Within r2SCAN on r2SCAN+rVV10 geometries, a vacuum-separated ZrO₂ (100) slab containing 8 cation planes and constructed from the tetragonal structure (space group P42/nmc) (indexed on a 3.6 × 3.6 × 5.2 Å cell, with 2 H2O taken up on each face per 37 Å² cell) (remark: the same calculation in r2SCAN+rVV10 missed its lab check) is found to have an E_surf (mean of both faces, relative to the crystal and free H2O at 0 K) of 0.18 J m⁻². a pair of neutral Fe and Te atoms in vacuum (lowest electronic state found, relative to the separate atoms) was studied in scalar-relativistic CCSD(T) (remark: not checked against measurements), where its two-body interaction energy at 0.7 Å separation equals 647.9 eV, its two-body interaction energy at 0.8 Å separation equals 400.6 eV, its two-body interaction energy at 0.9 Å separation equals 255.2 eV, its two-body interaction energy at 1 Å separation equals 163.9 eV, its two-body interaction energy at 1.3 Å separation equals 43.38 eV and its two-body interaction energy at 1.4 Å separation equals 28.05 eV. the reaction Ni(iPr-dad)2(g) + SiH3N(CH3)2(g) → NiSi(s) + CH3NCH2(g) + 10/3 CH3CCH(g) + 2 CH3CN(g) + 2 HCN(g) + 22/3 H2(g) (iPr-dad: 1,4-diisopropyl-1,4-diazabutadiene) was studied in RPBE//rev-vdW-DF2 (remark: this method missed its lab check, putting depositions too far uphill), where its reaction energy (electronic) equals 10.69 eV, its Gibbs free energy change at 200 °C for gaseous reactants and products each at 1 bar equals -1.21 eV, its Gibbs free energy change at 300 °C for gaseous reactants and products each at 1 bar equals -3.27 eV and its Gibbs free energy change at 400 °C for gaseous reactants and products each at 1 bar equals -5.34 eV. Within r2SCAN+rVV10, a vacuum-separated Hf₀.₅Zr₀.₅O₂ (001) slab containing 6 cation layers and constructed from the monoclinic structure (space group P21/c) (Hf and Zr in alternate planes, with 1 NH3 taken up on each face per 27 Å² cell) (remark: not checked against measurements; sensitive to the arrangement of H; the k-mesh can miss a band edge) is found to have an IE (higher-E_vac face) of 6.02 eV, an ionisation energy on the lower-vacuum-level side of 5.86 eV, an electron affinity of the surface with the higher vacuum level of 2.21 eV, an electron affinity (EA) on the lower-vacuum-level side of 2.05 eV and a calculated VBM–CBM gap (counting any surface states) of 3.81 eV. Within HSE06, a vacancy–vacancy defect pair (VO–VIn) in ZnGaInO₄ (P2/m) (with its cations ordered, on the In site with 6 O neighbours at a mean 2.19 Å and the O site with 3 In + 1 Zn neighbours at a mean 2.12 Å, net spin 1 μB at charge 0 and 0 μB at charge -1) is found to have a charge-state transition level (0/-) referenced to the VBM of 1.11 eV and a charge-state transition level (0/-) under the CBM of 1.91 eV. Within scalar-relativistic MP2, a pair of neutral Ga and Ba atoms in vacuum (lowest electronic state found, head-on collision, by centre-of-mass energy) (remark: not checked against measurements) is found to have an internuclear separation at closest approach for E = 1 eV of 2.364 Å, an internuclear separation at closest approach for E = 3 eV of 2.127 Å, an internuclear separation at closest approach for E = 10 eV of 1.792 Å, an internuclear separation at closest approach for E = 30 eV of 1.485 Å, an internuclear separation at closest approach for E = 100 eV of 1.160 Å and an internuclear separation at closest approach for E = 300 eV of 0.901 Å. Within HSE06, a substitutional Au atom (AuSi) in Si (net spin 2 μB at charge +1 and 1 μB at charge 0) (remark: the spin is unsure; such values missed their lab check) is found to have a luminescence band width at 0 K for capture of an electron by the defect with charge +1 of 0.04 eV. multilayer MoSe₂ with 8 layers in the AbA-BcB-CaC-AbA-BcB-CaC-AbA-BcB configuration (sites lettered from the bottom, anions in capitals) was studied in optB86b-vdW (remark: not checked against measurements), where its interlayer spacing between layers 7 and 8 from the bottom (nearest atomic planes) equals 3.167 Å. The reaction Ru(cymene)(chd) → Ru(cymene)* + chd (Ru(cymene)(chd) = (1,3-cyclohexadiene)(p-cymene)ruthenium) on amorphous TiO₂ with 4.1 OH per 100 Å² of surface (1.46 nm² cell) was studied in r2SCAN+rVV10 (remark: not checked against measurements; one patch of a glass that a learned potential made), where its ΔE, separated reactants → adsorbed products equals -0.02 eV, its overall reaction energy, separated reactants to separated products equals 0.84 eV and its by-product desorption energy equals 0.86 eV. Within B2GP-PLYP-D3(BJ)//ωB97X-D3(BJ), the loss of H⁻ from AlH₂Cl on gas-phase electron attachment to leave neutral AlHCl (remark: not checked against measurements) is found to have a 0 K thermochemical limit for the reaction of 2.96 eV. Within HISS, O-deficient site (V_O) with added H close to the a-Al₂O₃/a-InGaZnO₄ interface (5.1 Å into the amorphous Al2O3 from interface 1) (remark: one site in one model; not checked against measurements) is found to have an E_bind of H (isolated-atom reference, positive = stable against loss of the atom), same charge +1 with and without the atom of 3.97 eV. Interstitial Ni in Ni2Si (Pnma) was studied in RPBE + dilute-defect thermodynamics (remark: not checked against measurements; a host atom left its site as it relaxed; may depend on the cell's size), where its effective defect formation energy in the stoichiometric compound at low temperature equals 3.07 eV. Within a collision-limit estimate on ωB97M(2)//PBE0-D3(BJ), the gas-phase reaction Cr(CO)5 → Cr(CO)4 + CO (remark: not checked against measurements) is found to have a log10(k∞,max/s⁻¹) at 200 °C of -0.5, a log10(k∞,max/s⁻¹) at 300 °C of 2.8 and a log10(k∞,max/s⁻¹) at 400 °C of 5.1. Within r2SCAN+rVV10, the reaction Hf(NMe2)4 → C8H23HfN4* + H* (by C-H scission; Hf(NMe2)4 = tetrakis(dimethylamido)hafnium) at a full inhibitor layer of N,N-dimethylaniline (bound by PhNMe2 → C8H10N* + ½ H2; 2.0 per nm²), less one molecule per cell, on clean W(110) (1.48 nm² cell) is found to have a Bader net atomic charge of the reacting W at the saddle point of 0.23 e, a Bader net atomic charge of the reacting C at the saddle point of 0.15 e and a Bader net atomic charge of the reacting H at the saddle point of -0.14 e. Within r²SCAN, a substitutional Cu atom (CuC) in diamond (C) (net spin 2 μB at charge -1 and 1 μB at charge -2) (remark: such values missed their lab check) is found to have an E_rel (q = -1, from the q = -2 geometry) of 0.14 eV, a Huang–Rhys factor S for relaxation in charge state -1 from the geometry of charge state -2 of 3.0, an effective vibrational energy ħΩ of the charge -1 state along the -1/-2 configuration coordinate of 48 meV, an E_rel (q = -2, from the q = -1 geometry) of 0.13 eV, a Huang–Rhys factor S for relaxation in charge state -2 from the geometry of charge state -1 of 2.7 and an effective vibrational energy ħΩ of the charge -2 state along the -1/-2 configuration coordinate of 49 meV. the gas-phase dissociative ionization e⁻ + GeMe3(Me-amd) → GeMe3⁺ + Me-amd + 2 e⁻ (Me-amd: N,N'-dimethylacetamidinato) was studied in ωB97M-V//ωB97X-D3(BJ) (remark: not checked against measurements), where its 0 K thermochemical limit for the reaction equals 9.63 eV. AlMgSi (Pnma) was studied in LAK (remark: not checked against measurements), where its ρλ along the a axis at constant λ equals 42.3 ×10⁻¹⁶ Ω m², its (ρ₀λ)_b, constant mean free path equals 10.2 ×10⁻¹⁶ Ω m², its (ρ₀λ)_c, constant mean free path equals 13.4 ×10⁻¹⁶ Ω m² and its directionally averaged resistivity–mean free path product, constant-λ approximation equals 15.2 ×10⁻¹⁶ Ω m². The etch step CHF3(g) → CHF2 (on 1 Hf and 1 O) + F (on 2 Hf) (CHF3 breaking its C-F bond) on clean (001) facet of m-HfO₂ (1.06 nm² cell) was studied in transition-state theory on ωB97M-V//r2SCAN+rVV10 (remark: not checked against measurements; the surface is metastable, as it has a lower form), where its log10 r (r in s⁻¹ per free site) from the gas phase at 1 Torr, 25 °C equals 1.4, its log10 r (r in s⁻¹ per free site) from the gas phase at 1 Torr, 250 °C equals 1.6, its log10 r (r in s⁻¹ per free site) from the gas phase at 1 Torr, 600 °C equals 2.0, its log10 k (k in s⁻¹) at 25 °C, starting from the adsorbed state equals 2.0, its log10 k (k in s⁻¹) at 250 °C, starting from the adsorbed state equals 6.6 and its log10 k (k in s⁻¹) at 600 °C, starting from the adsorbed state equals 9.1. Within binary-encounter-Bethe (BEB) theory on Hartree-Fock orbitals with an ωB97M-V threshold, gaseous SiCl2(OMe2) (name: dichloro(dimethyl ether)silicon) (remark: not checked against measurements) is found to have a total electron-impact ionization cross section at 10 eV of 0.361 Å², a total electron-impact ionization cross section at 12 eV of 0.917 Å², a total electron-impact ionization cross section at 15 eV of 2.67 Å², a total electron-impact ionization cross section at 20 eV of 6.20 Å², a total electron-impact ionization cross section at 30 eV of 11.4 Å² and a total electron-impact ionization cross section at 50 eV of 15.6 Å². Within rev-vdW-DF2, the reaction TiH(N(CH3)2)2Cl* → Ti(N(CH3)2)2Cl* + H* on Al-terminated γ-TiAl(110) (remark: this method puts whole depositions too far uphill) is found to have a ΔE_rxn (species adsorbed separately) of -0.09 eV. Within r2SCAN + T-matrix and Boltzmann transport, B-site La (LaB) in zinc-blende BP (F4̄3m) (neutral, La relaxed off the site, 1e20 defects/cm³) (remark: this method missed its lab check; rough, as an atom is too loosely held to be harmonic) is found to have a mean phonon-defect scattering rate τ⁻¹ at a frequency of 1.5 THz of 12 ns⁻¹, a mean phonon-defect scattering rate τ⁻¹ at a frequency of 2 THz of 49 ns⁻¹, a mean phonon-defect scattering rate τ⁻¹ at a frequency of 3 THz of 330 ns⁻¹, a mean phonon-defect scattering rate τ⁻¹ at a frequency of 4 THz of 34 ns⁻¹, a mean phonon-defect scattering rate τ⁻¹ at a frequency of 6 THz of 110 ns⁻¹ and a mean phonon-defect scattering rate τ⁻¹ at a frequency of 8 THz of 160 ns⁻¹. a 6-layer stack of InSe in AbbA BccB CaaC AbbA BccB CaaC stacking (sites lettered from the bottom, anions in capitals) was studied in HSE06 on r2SCAN+rVV10 geometries (remark: not checked against measurements), where its fraction of the CBM probability density in layer 5 from the bottom equals 19 % and its fraction of the CBM probability density in layer 6 from the bottom equals 11 %. Within HSE06 (partly with r2SCAN force constants) + T-matrix and Boltzmann transport, interstitial H in wurtzite ZnO (P63mc) (charge +1, no free-carrier scattering, averaged over directions) (remark: the same calculation in r2SCAN missed its lab check on dopants that give free carriers; the defect's scattering is probably a little low; rough, as an atom is too loosely held to be harmonic) is found to have a defect concentration for a 10% reduction in lattice thermal conductivity at 300 K of 7.4e+18 per cm³ and a defect concentration for a 50% reduction in lattice thermal conductivity at 300 K of 1.7e+20 per cm³. Within r2SCAN ΔSCF on r2SCAN+rVV10 geometries, an N atom (bonded to H and 2 C, and to Ti of the surface) of intact adsorbed HNMe2 on pristine (001) facet of C54-type TiSi₂ (coverage 0.64 per nm²) (remark: its lab check passed, but had no case like this; the thin slab distorts; the surface is metastable, as it has a lower form) is found to have an E_B(N 1s) (E_F = 0, calibrated to one experimental line) of 400.66 eV. The reaction Y* + 3 F* + SiCl4(g) → Y vacancy + YF2Cl(g) + SiFCl3(g) at a top Y atom (originally bonded to 8 F) on YF3(010) (1.66 nm² cell) was studied in r2SCAN+rVV10 (remark: this method missed its lab check on which materials etch), where its overall ΔE per removed atom equals 6.02 eV. Within r2SCAN on HSE06 geometries, Zn on Si's site in 4H-SiC (P63mc) (4H polytype, charge -1, spin 1/2, on the hexagonal site of Si, about Cs symmetry, nucleus: C with 4 Si at 1.89 to 1.90 Å, 2.93 Å from the atom with the most spin, mean of 2 alike) (remark: in a test radical the isotropic part was over 25% off the all-electron value) is found to have an isotropic ¹³C hyperfine coupling constant of 14.6 MHz and a b(¹³C) (where A∥ = a + 2b) of 6.25 MHz. a pair of neutral Ar and Lu atoms in vacuum (lowest electronic state found, relative to the separate atoms) was studied in scalar-relativistic MP2 (remark: not checked against measurements), where its two-body interaction energy at 0.45 Å separation equals 2415.8 eV, its two-body interaction energy at 0.5 Å separation equals 1722.7 eV, its two-body interaction energy at 0.6 Å separation equals 936.0 eV, its two-body interaction energy at 0.7 Å separation equals 551.6 eV, its two-body interaction energy at 0.8 Å separation equals 338.7 eV and its two-body interaction energy at 0.9 Å separation equals 211.6 eV. ZrSi₂(001) surface (Cmcm) (axes: 3.7 × 14.8 × 3.7 Å) was studied in RPBE//rev-vdW-DF2 (remark: not checked against measurements), where its WF equals 4.19 eV. When ZrSi2 (Cmcm) is measured, the work function is 3.95 eV. N on the Ga site (NGa) in GaN (net spin 1 μB at charge -1 and 2 μB at charge -2) was studied in DD-r2SCAN + one-dimensional multiphonon theory with HSE06 coupling (remark: the spin is unsure; such values missed their lab check badly, and real capture can be far faster), where its electron capture cross-section σ_n at 300 K via direct multiphonon emission, defect charge q = -1 before capture equals 4.3e-18 cm². Within detailed balance with unit sticking on optB88-vdW//rev-vdW-DF2, IrF3 adsorbed on Ir(211) (remark: the same calculation in rev-vdW-DF2 missed its lab check on binding energies; some starts fell apart, so it may be short-lived) is found to have a log10 k_des (s⁻¹) at 200 °C of -29.0, a log10 k_des (s⁻¹) at 300 °C of -20.8 and a log10 k_des (s⁻¹) at 400 °C of -15.1. Within r2SCAN+rVV10, individual Y atom on a free-standing 1H-WS₂ membrane with a defect cut from its upper face by removing one W and three S atoms bonded to it (where it lands from below) is found to have a QTAIM charge of Y of 1.73 e, a Hirshfeld moment on Y of 0.01 Bohr magnetons, a net magnetic moment (spin) of 1 Bohr magnetons, a shortest Y-S distance of 2.51 Å and a shortest Y-W distance of 3.00 Å. a stack of α-In2Se3-type In2S3 (fourfold side down), α-In2Se3-type In2S3 (fourfold side down) and α-In2Se3-type In2S3 (fourfold side up) (bottom to top) in AbBcA BaAcB AcBbA stacking (sites lettered from the bottom, anions in capitals) was studied in optB86b-vdW (remark: not checked against measurements; rough, as the gap is nearly or fully closed), where its interlayer spacing between layers 1 and 2 from the bottom (nearest atomic planes) equals 2.932 Å and its interlayer spacing between layers 2 and 3 from the bottom (nearest atomic planes) equals 2.820 Å.